DFT results

- BiK6SbS8 (space group Cm, no. 8): PBE0 (remark: doubtful: it includes the strain energy of another functional's geometry) energy of mixing ΔE_mix (reference states: K3SbS4 and K3BiS4, both in space group Cmc21) 0.485 meV atom⁻¹